Computed values

1. orthorhombic tridymite (SiO$_2$) (#20), substitutional Ga on the Si site (Ga$_\text{Si}$), substitution level 1/12: PBE+D3 total magnetic moment per cell 1.001 μ_B, maximum site-projected spin moment 0.147 μ_B
2. ordered In$_{0.5}$Ga$_{0.25}$Al$_{0.25}$Sb(11-20) slab (#156), 8.9 Å thick film: DFT-LDA (remark: doubtful: it includes the strain energy of another functional's geometry) surface energy γ 0.51 J m⁻²
3. AlB$_2$P$_2$As(010) slab (#44), 3.4 Å thick film: DFT (PBEsol) electron work function 4.10 eV
4. ordered Hf$_{0.6}$Zr$_{0.4}$C (#166): SevenNet-l3i5 (machine-learned potential) polycrystalline shear modulus in the Voigt-Reuss-Hill approximation 162.2 GPa, Young's modulus (Voigt–Reuss–Hill average) 394.4 GPa, single-crystal elastic constant C11 442.9 GPa, single-crystal elastic constant C12 121.0 GPa, single-crystal elastic constant C13 131.9 GPa, single-crystal elastic constant C33 427.8 GPa
5. BiRuO$_3$ (#161): DFT (PBE) compression modulus 141 GPa
6. ZrTiN(100) slab (#31), 7.9 Å thick film: DFT-LDA electron work function 3.29 eV
7. Ga2AlAs3 (P21), neutral Al vacancy, 24-atom cell: r²SCAN+D4 computed maximum bandgap in the neighbourhood of the Fermi energy 1.014 eV, computed gap between the highest occupied and lowest unoccupied levels 0.000 eV
8. TiPtSe$_2$Te$_2$ (#6), neutral Ti-site vacancy (V$_\text{Ti}$), 24-atom supercell, referenced to the pure elements: PBE+D3(BJ) formation energy E$_f$ 3.61 eV
9. Pt2Se3Te (P3m1), sheet, 2 layers: PBE+D3(BJ) (remark: doubtful) electron work function 5.12 eV
10. α-Sn(001) slab, 9.8 Å layer with hydrogen surface passivation: DFT (PBE) E$_{vac}$ − E$_{VBM}$ 4.70 eV
11. AsP (#5), two-dimensional crystal, 2-layer slab: PBE+rVV10L E$_{vac}$ − E$_{VBM}$ 4.41 eV
12. Sb$_2$AsClBr$_2$ (#31), two-dimensional crystal, 2-layer slab: PBE+D3(BJ) (remark: doubtful: the cells may differ in a second way, such as a distortion that only some of them made, so their differences needn't come from the stated change) cleaving energy -0.41 J m⁻²
13. ordered Sn$_{0.5}$Ge$_{0.5}$Sb$_2$Se$_4$, two-dimensional crystal: r2SCAN meta-GGA conduction band minimum below the vacuum level 4.70 eV
14. Zn5S2Se2Te (I-4m2), (100) surface, 4.0 Å film: AM05 computed energy gap 2.28 eV
15. orthorhombic LaInO3 (Pnma), (001) surface, 5.8 Å film: SevenNet-0 (machine-learned potential) surface energy γ 0.83 J m⁻²
16. ordered HfNiSi$_{0.75}$Ge$_{0.25}$ (#215), neutral Ge interstitial (Ge$_\text{i}$), 24-atom supercell, referenced to the pure elements: DFT (PBE) formation energy E$_f$ 3.34 eV